DFT results

Formula  System  Theory  Remark  Result
diamond (Fd-3m) with B on 0.781% of the C sites (1.4×10²¹ cm⁻³)  periodic array of neutral dopants, at the undoped r2SCAN lattice, no spin-orbit coupling  r2SCAN  not checked against measurements  dopant-induced VB edge shift (host-core reference) 0.168 eV; VBM spectral weight 94 %; B character of the VBM 3.1 %; conduction-band shift ΔEc relative to the undoped crystal, aligned at the host cores 0.063 eV; unfolded spectral weight of the conduction band minimum 99 %; proportion of the CBM wavefunction residing on B 0.4 %
O-doped 4H-SiC (P6₃mc, 1.3×10²¹ cm⁻³, 2.78% of C sites substituted)  periodic array of neutral dopants, site beside 4 Si (quasi-cubic), at the undoped r2SCAN lattice, site symmetry m, no spin-orbit coupling  TASK on r2SCAN geometries  not checked against measurements; another form is close in energy, and other methods may prefer it  dopant-induced VB edge shift (host-core reference) -0.082 eV; VBM spectral weight 91 %; O character of the VBM 1.0 %; conduction-band shift ΔEc relative to the undoped crystal, aligned at the host cores -0.016 eV; unfolded spectral weight of the conduction band minimum 93 %; proportion of the CBM wavefunction residing on O 1.1 %
heavily doped Ge (Fd-3m) with Ti substituting for 0.781% of the host atoms (3.4×10²⁰ cm⁻³)  periodic array of neutral dopants, at the undoped r2SCAN lattice, no spin-orbit coupling, conduction band edge taken at L  LAK on r2SCAN geometries  not checked against measurements  dopant-induced VB edge shift (host-core reference) -0.070 eV; VBM spectral weight 93 %; Ti character of the VBM 4.1 %; conduction-band shift ΔEc relative to the undoped crystal, aligned at the host cores 0.029 eV; unfolded spectral weight of the conduction band minimum 94 %; proportion of the CBM wavefunction residing on Ti 0.3 %
BP (F-43m) with Si on 1.56% of the B sites (6.7×10²⁰ cm⁻³)  periodic array of neutral dopants, at the undoped r2SCAN lattice, no spin-orbit coupling  HSE06 on r2SCAN geometries  not checked against measurements  dopant-induced VB edge shift (host-core reference) -0.025 eV; VBM spectral weight 100 %; Si character of the VBM 0.5 %; conduction-band shift ΔEc relative to the undoped crystal, aligned at the host cores -0.091 eV; unfolded spectral weight of the conduction band minimum 98 %; proportion of the CBM wavefunction residing on Si 2.2 %
chlorine-doped 2H-WS2 (P63/mmc) at a doping level of 5.7×10²⁰ atoms/cm³ (1.56% S-site substitution)  bulk layered crystal, periodic array of neutral dopants, at the undoped r2SCAN+rVV10 lattice, site symmetry m, no spin-orbit coupling  r2SCAN on r2SCAN+rVV10 geometries  not checked against measurements; another form is close in energy, and other methods may prefer it  dopant-induced VB edge shift (host-core reference) -0.013 eV; VBM spectral weight 99 %; Cl character of the VBM 0.2 %; VBM spin splitting (minority − majority) 0.015 eV; conduction-band shift ΔEc relative to the undoped crystal, aligned at the host cores -0.033 eV; unfolded spectral weight of the conduction band minimum 85 %
P-4m2 phase of GaAlAs2 with zinc substituted for 3.12% of its aluminum atoms (3.4×10²⁰ dopants per cm³)  ordered alloy, periodic array of neutral dopants, at the undoped r2SCAN lattice, no spin-orbit coupling  TASK on r2SCAN geometries  not checked against measurements  dopant-induced VB edge shift (host-core reference) 0.080 eV; VBM spectral weight 93 %; Zn character of the VBM 2.1 %; conduction-band shift ΔEc relative to the undoped crystal, aligned at the host cores 0.031 eV; unfolded spectral weight of the conduction band minimum 99 %; proportion of the CBM wavefunction residing on Zn 0.1 %
In-site-doped InSb (F-43m) with 4.5×10²⁰ Y atoms per cm³ (3.12% of that sublattice)  periodic array of neutral dopants, at the undoped r2SCAN+rVV10 lattice, no spin-orbit coupling  TASK on r2SCAN geometries  not checked against measurements  dopant-induced VB edge shift (host-core reference) -0.066 eV; VBM spectral weight 97 %; Y character of the VBM 2.0 %; conduction-band shift ΔEc relative to the undoped crystal, aligned at the host cores 0.089 eV; unfolded spectral weight of the conduction band minimum 91 %; proportion of the CBM wavefunction residing on Y 0.2 %
InGaZnO4 in the R3m structure with 11.1% Pb occupancy of the Ga positions (dopant density 1.4×10²¹ cm⁻³)  crystal with Ga and Zn in separate layers, periodic array of neutral dopants, at the undoped r2SCAN lattice, no spin-orbit coupling  r2SCAN  not checked against measurements; its carriers are neither clearly free nor bound  dopant-induced VB edge shift (host-core reference) 0.016 eV; VBM spectral weight 95 %; Pb character of the VBM 0.1 %; VBM spin splitting (minority − majority) 0.014 eV